Crystal, Space group, System, Theory, Remark, Result
2H-AlN, -, "Al vacancy, charge -3, no free-carrier scattering, 1e20 defects/cm³, averaged over directions", r2SCAN + T-matrix and Boltzmann transport, this method missed its lab check on dopants that give free carriers; the defect's scattering is probably a little low; a lower structure may have been missed; this charge state may not be the stable one, lattice thermal conductivity at 300 K (free paths limited by boundaries to 20 nm) 25.6 W/(m K); lattice thermal conductivity at 300 K (free paths limited by boundaries to 100 nm) 49.4 W/(m K); lattice thermal conductivity at 300 K (free paths limited by boundaries to 1000 nm) 83.1 W/(m K)
two-atom system of uncharged K and W in free space, -, "lowest electronic state found, relative to the separate atoms", scalar-relativistic Hartree-Fock, "not checked against measurements; lacks spin-orbit coupling, which matters here", interaction energy (1.6 Å apart) 16.58 eV; interaction energy (1.8 Å apart) 8.775 eV; interaction energy (2 Å apart) 4.993 eV; interaction energy (2.2 Å apart) 2.967 eV; interaction energy (2.4 Å apart) 1.767 eV; interaction energy (2.6 Å apart) 1.015 eV
gas-phase DI channel e⁻ + LuF₃ → 2e⁻ + LuF₂⁺ + F, -, -, B2GP-PLYP-D3(BJ)//ωB97X-D3(BJ), not checked against measurements, thermochemical threshold energy at 0 K 13.43 eV
single Li atom on suspended h-BN monolayer containing one Stone-Wales (5-7-7-5) defect, -, where it lands from above, r2SCAN+rVV10, this method missed its lab check; the atom heals the defect, height above the sheet's mid-plane 2.49 Å
antipolar orthorhombic (Pbca) ZrO2 with Y on 6.25% of the cation sites and compensating vacancies on 1.56% of the O sites, -, "clamped to the polar phase's (001) plane at +1% biaxial strain, in its own lowest orientation, one quasi-random Zr30Y2O63 cell", r2SCAN+rVV10, not checked against measurements, shortest edge of the pseudocubic cell 5.015 Å; middle edge of the pseudocubic cell 5.127 Å; longest edge of the pseudocubic cell 5.333 Å
gas-phase reaction SiH2(PH3) → SiH2 + PH3, -, -, a collision-limit estimate on ωB97M-V//PBE0-D3(BJ), not checked against measurements, log10 of an upper bound on the high-pressure rate constant in s⁻¹ (200 °C) 6.4; log10 of an upper bound on the high-pressure rate constant in s⁻¹ (300 °C) 8.2; log10 of an upper bound on the high-pressure rate constant in s⁻¹ (400 °C) 9.5
amorphous In-Ga-Zn-O (In:Ga:Zn = 10:1:1), -, "O atom (bonded to 2 In and 2 Zn; 2.75 Å from the defect) at interstitial H (charge -1; as H on metal; nearest metals In at 1.9 Å, In at 1.9 Å, In at 2.4 Å, Zn at 2.7 Å and In at 3.0 Å)", LAK on r2SCAN geometries, such values missed their lab check; a learned potential made the glass; usually not the lowest form at this charge, quadrupole coupling C_Q of ¹⁷O 1.44 MHz
two-atom system of uncharged Hf and Ir in free space, -, lowest electronic state found, scalar-relativistic r2SCAN, -, highest occupied orbital energy (0.45 Å apart) -3.47 eV; highest occupied orbital energy (0.5 Å apart) -3.58 eV; highest occupied orbital energy (0.6 Å apart) -3.10 eV; highest occupied orbital energy (0.7 Å apart) -3.21 eV; highest occupied orbital energy (0.8 Å apart) -3.49 eV; highest occupied orbital energy (0.9 Å apart) -3.49 eV
gaseous PdS, -, name: palladium monosulfide, ωB97X-D3(BJ), -, zero-point energy 0.028 eV; harmonic wavenumber 454 cm-1
oxygen vacancy in a stack of a-ZrO₂ between two TiN(001) electrodes, -, "4.1 Å from the electrode's outer plane at interface 1, in the amorphous ZrO2, at a site bonded to 4 Zr, 8.6×10¹³ per cm²", LAK, one site in one model; includes another atom's leaving its site; the defect moves or rebonds away from this site, number of Bader electrons that the electrode gains from the defect 0.93
gas-phase fragmentation of the RhI(CO)₂⁻ anion to Rh(CO)₂⁻ and atomic iodine, -, -, ωB97M-V//ωB97X-D3(BJ), not checked against measurements, dissociation energy at 0 K 3.08 eV
"antipolar orthorhombic Hf₀.₅Zr₀.₅O₂ (Pbca) with 6.25 cat.% La, 3.12 cat.% Ti and charge-compensating oxygen vacancies (1.56% of O sites)", -, "stress-free, one quasi-random Zr15Hf14La2TiO63 cell", PBEsol, not checked against measurements, energy relative to the polar Pca21 phase -8.8 meV per formula unit
InGaZnO₄, #10, "Mg_Zn-Sn_In complex, Ga and Zn ordered in rows, charge +1, on the In site with 6 O at 2.17 to 2.23 Å, atom: O with 1 Mg at 2.03 Å, 1 Sn at 2.08 Å and 2 In at 2.21 to 2.22 Å, 2.0 Å from the defect", PBEsol ΔSCF on r2SCAN geometries, such values missed their lab check, core-level O 1s binding-energy shift (relative to the same site in the perfect crystal) 0.55 eV; core-level O 1s binding-energy shift (relative to the mean over O's sites in the perfect crystal) 0.32 eV
gaseous ZrH2F2, -, name: difluorodihydridozirconium, CCSD(T)//ωB97X-D3(BJ), not checked against measurements, vertical ionization energy 11.35 eV; adiabatic ionization energy (the cation is rearranged) 8.70 eV; vertical electron affinity 0.44 eV; adiabatic electron affinity 0.77 eV; anion vertical detachment energy 1.12 eV
single Ti atom on suspended 1H-MoS₂ monolayer with a 21.8° 5-7 tilt grain boundary having Mo-Mo bonds, -, at the transition state for passing through, r2SCAN+rVV10, -, deformation energy of the sheet 1.84 eV
LuPtGa, #62, "r2SCAN structure, axes b < a < c", r2SCAN + Boltzmann transport with a constant relaxation time, this method missed its lab check on Hall coefficients for a constant mean free path; a component's sign depends on the scattering that is assumed; so anisotropic that a polycrystal's value can lie far from the mean, ordinary weak-field Hall coefficient at 295 K (negative if electron-like) (field along a) 4.66 ×10⁻¹⁰ m³/C; ordinary weak-field Hall coefficient at 295 K (negative if electron-like) (field along b) 1.98 ×10⁻¹⁰ m³/C; ordinary weak-field Hall coefficient at 295 K (negative if electron-like) (field along c) 0.737 ×10⁻¹⁰ m³/C; ordinary weak-field Hall coefficient at 295 K (negative if electron-like) (averaged over directions) 2.46 ×10⁻¹⁰ m³/C
Cu2Cd Laves phase, P63/mmc, "(10-11) top surface, current in that plane and perpendicular to [-12-10], single crystal with fully diffuse surfaces", r2SCAN + a Boltzmann size-effect model, not checked against measurements; its bulk resistivity comes from a calculation that missed its lab check, square-wire resistivity at 295 K (5 nm wide) 29.3 μΩ cm; square-wire resistivity at 295 K (10 nm wide) 18.5 μΩ cm; square-wire resistivity at 295 K (20 nm wide) 13.0 μΩ cm
amorphous SiO2 with 4.1 OH per nm², -, "reaction O-[C2H6ClSi]* + MoO2Cl2 → O-MoOCl2(O[C2H6ClSi])* at a full inhibitor layer of dichlorodimethylsilane (bound by SiMe2Cl2 + H* → SiC2H6Cl* + HCl; 2.8 per nm²), 1.45 nm² cell, gas at 10 Pa", transition-state theory on rev-vdW-DF2//r2SCAN+rVV10, "not checked against measurements; one patch of a glass that a learned potential made; the product can fall back, so it assumes a further step that takes 1 s; the slab has a lower form; with estimated vibrations", "log10 of the net rate per site in s⁻¹, ignoring competing reactions (250 °C) -13.4; log10 of the net rate per site in s⁻¹, ignoring competing reactions (400 °C) -12.1; log10 of the net rate per site in s⁻¹, ignoring competing reactions (550 °C) -12.4"
Al₂SiO₅ (amorphous), -, "reaction Si-O + HF → Si-F + H-O of one molecule with one Si-O bond, at one 1.7 Å bond picked as typical, with the attacked Si bonded to 4 O, and the leaving O to 2 Si and 1 Al at angles of 92° and 139° to the bond", PBE0-D3(BJ) on r2SCAN+rVV10 geometries, a learned potential made the glass, "calculated gap of the cell at Γ (before the molecule comes) 6.47 eV; calculated gap of the cell at Γ (with the molecule beside it, before it reacts) 6.50 eV; calculated gap of the cell at Γ (at the transition state) 6.52 eV; calculated gap of the cell at Γ (in the product) 6.29 eV"
amorphous GaF3, -, "reaction Ga* + 3 F* + 2 Hhfac(g) → Ga vacancy + GaF(hfac)2(g) + 2 HF(g) at a top Ga atom (originally bonded to 5 F), 1.39 nm² cell", ωB97M-V//r2SCAN+rVV10, r2SCAN+rVV10 missed its lab check on which materials etch; one site of one small amorphous model, overall reaction energy per atom removed 1.91 eV
Sigma-3 (221̄)/(001)[11̄0] asymmetric tilt grain boundary in face-centered cubic Ag, -, -, RPBE, not checked against measurements, work of separation 0.98 J/m²
H-terminated Si(110) (apart from the reaction site), -, "band of the Ge-H stretch of GeH3 bonded to Si (mixed with the Si-H stretch of SiH bonded to three Si; one mode per cell) at the reacting site before the step GeH3* → GeH* + H2(g) (at two bonded surface atoms (Si-GeH3 and Si-H)), 1.3 nm² cell", r2SCAN+rVV10, -, harmonic wavenumber 2177 cm-1; anharmonic wavenumber (Morse estimate) 2099 cm-1; harmonic wavenumber with D in place of H 1560 cm-1
L12 Zr₃Al, -, -, TASK, not checked against measurements, product ρλ of resistivity and mean free path (constant mean free path) 14.5 ×10⁻¹⁶ Ω m²
LuRu₃B₂, #191, -, RPBE, not checked against measurements; the phonons aren't converged; the lattice has imaginary phonons at 295 K in one or more functionals, "product ρλ of resistivity and mean free path (constant mean free path, along a) 13.9 ×10⁻¹⁶ Ω m²; product ρλ of resistivity and mean free path (constant mean free path, along c) 8.57 ×10⁻¹⁶ Ω m²; product ρλ of resistivity and mean free path (constant mean free path, averaged over directions) 11.5 ×10⁻¹⁶ Ω m²"
the gas-phase dissociation RhBr2⁻ → RhBr + Br⁻, -, -, ωB97M-V//ωB97X-D3(BJ), not checked against measurements, dissociation energy at 0 K 2.70 eV
CH₃CH₂CHCH₂ adsorbed on the Rh(111) surface, -, -, optB88-vdW//rev-vdW-DF2, the same calculation in rev-vdW-DF2 missed its lab check on binding energies, harmonic free energy of adsorption at 10 Pa (200 °C) -0.03 eV; harmonic free energy of adsorption at 10 Pa (300 °C) 0.24 eV; harmonic free energy of adsorption at 10 Pa (400 °C) 0.50 eV
reaction AlH(acac)* → Al(acac)* + H* on Al/Rh-terminated RhAl(110), -, acac: acetylacetonate, r2SCAN+rVV10//rev-vdW-DF2, the same calculation in rev-vdW-DF2 missed its lab check; an earlier saddle may be higher, activation barrier from the adsorbed reactant 0.05 eV
TiRhSi, #62, "r2SCAN structure, axes b < a < c", LAK + Boltzmann transport with a constant mean free path, the same calculation in r2SCAN missed its lab check, apparent carrier density from the size of the mean Hall coefficient at 295 K 8.42 ×10²² cm⁻³; Hall mobility at 295 K per nm of mean free path 0.479 cm²/(V s)
gas-phase reaction Sr(C5Me5)2 + H2O → Sr(C5Me5)(OH) + C5Me5H, -, -, transition-state theory on PBE0-D3(BJ), not checked against measurements; the saddle lies below the separated products; the reactants first form a complex; the barrier from the reactants' complex may be much higher, log10 of the rate per molecule in s⁻¹ under 100 Pa of the co-reactant (200 °C) 3.0; log10 of the rate per molecule in s⁻¹ under 100 Pa of the co-reactant (300 °C) 3.0; log10 of the rate per molecule in s⁻¹ under 100 Pa of the co-reactant (400 °C) 3.0
B2* → 2 B* on Si-terminated tetragonal WSi₂(112), -, -, harmonic transition-state theory on r2SCAN+rVV10//rev-vdW-DF2, "the same calculation in rev-vdW-DF2 missed its lab check on barriers; the surface itself rearranges; the barrier may be too low, as DFT didn't follow the whole path", log10 of the forward rate constant in s⁻¹ (200 °C) -5.0; log10 of the forward rate constant in s⁻¹ (300 °C) -1.8; log10 of the forward rate constant in s⁻¹ (400 °C) 0.4
"hydrogen-passivated (2×1) reconstruction of the silicon (001) surface, outside the reaction site", -, "reaction SiHCl3(g) → SiHCl2* + Cl* (dissociative adsorption; SiHCl2 goes to the C atom and Cl to the Si atom) at the two atoms of one dimer (bare Si and bare C), 2.36 nm² cell", transition-state theory on r2SCAN+rVV10, this method missed its lab check on barriers, "log10 of the rate of crossing the barrier in s⁻¹ (from the gas at 1 Torr, per free site, 400 °C) 1.7; log10 of the rate of crossing the barrier in s⁻¹ (from the gas at 1 Torr, per free site, 600 °C) 1.7; log10 of the rate of crossing the barrier in s⁻¹ (from the gas at 1 Torr, per free site, 800 °C) 1.7; log10 of the rate of crossing the barrier in s⁻¹ (from the gas at 1 Torr, per free site, 1000 °C) 1.7; log10 of the rate constant of crossing the barrier in s⁻¹ (from the adsorbed state, 400 °C) 10.1; log10 of the rate constant of crossing the barrier in s⁻¹ (from the adsorbed state, 600 °C) 10.5"
LaAuGe, #186, r2SCAN structure, r2SCAN + Boltzmann transport with a constant relaxation time, this method missed its lab check on Hall coefficients for a constant mean free path; the mean Hall coefficient's sign depends on the scattering that is assumed; so anisotropic that a polycrystal's value can lie far from the mean, ordinary weak-field Hall coefficient at 295 K (negative if electron-like) (field along a) 71.7 ×10⁻¹⁰ m³/C; ordinary weak-field Hall coefficient at 295 K (negative if electron-like) (field along c) 98.7 ×10⁻¹⁰ m³/C; ordinary weak-field Hall coefficient at 295 K (negative if electron-like) (averaged over directions) 80.7 ×10⁻¹⁰ m³/C